r2SCAN+rVV10 gives CsGe4BSe10 (I-4) a B$_0$ of 17 GPa.
r2SCAN meta-GGA predicts that the copper silicide Cu$_5$Si (No. 4) has a B$_0$ of 163 GPa.